We ran r²SCAN on Ti6CP2 (space group C2/m) and found that its Ti 3d projected DOS at the Fermi level (states/eV per Ti atom) is 0.95, its C 2p projected DOS at the Fermi level (states/eV per C atom) is 0.073 and its P 3p projected DOS at the Fermi level (states/eV per P atom) is 0.048.
When AuSi (space group Cmcm) is calculated with r²SCAN, the Au 5d projected DOS at the Fermi level (states/eV per Au atom) is 0.012 and the Si 3p projected DOS at the Fermi level (states/eV per Si atom) is 0.045.
We ran r²SCAN on Ag4Mg7Sr3 (space group C2/m) and found that its Sr 4d projected DOS at the Fermi level (states/eV per Sr atom) is 0.87 and its Ag 4d projected DOS at the Fermi level (states/eV per Ag atom) is 0.028.
We ran r²SCAN on W3Mo (space group Cmmm) and found that its W 5d projected DOS at the Fermi level (states/eV per W atom) is 0.33 and its Mo 4d projected DOS at the Fermi level (states/eV per Mo atom) is 0.42.
When Sr2Ag3Sn2 (space group C2/m) is calculated with r²SCAN, the Sr 4d projected DOS at the Fermi level (states/eV per Sr atom) is 0.27, the Ag 4d projected DOS at the Fermi level (states/eV per Ag atom) is 0.030, the Sn 5s projected DOS at the Fermi level (states/eV per Sn atom) is 0.022 and the Sn 5p projected DOS at the Fermi level (states/eV per Sn atom) is 0.36.
We ran r²SCAN on Fe4Al3Ge (space group P4/mmm) and found that its Fe 3d projected DOS at the Fermi level (states/eV per Fe atom) is 1.03, its Al 3p projected DOS at the Fermi level (states/eV per Al atom) is 0.13, its Ge 4s projected DOS at the Fermi level (states/eV per Ge atom) is 0.005 and its Ge 4p projected DOS at the Fermi level (states/eV per Ge atom) is 0.12.
We ran r²SCAN on Ni4Ta5P4 (space group I4/m) and found that its Ta 5d projected DOS at the Fermi level (states/eV per Ta atom) is 0.47, its Ni 3d projected DOS at the Fermi level (states/eV per Ni atom) is 0.39 and its P 3p projected DOS at the Fermi level (states/eV per P atom) is 0.087.
We ran r²SCAN on Ru2CaGeC (space group Cmcm) and found that its Ca 3d projected DOS at the Fermi level (states/eV per Ca atom) is 0.31, its Ru 4d projected DOS at the Fermi level (states/eV per Ru atom) is 1.15, its Ge 4s projected DOS at the Fermi level (states/eV per Ge atom) is 0.052, its Ge 4p projected DOS at the Fermi level (states/eV per Ge atom) is 0.43 and its C 2p projected DOS at the Fermi level (states/eV per C atom) is 0.20.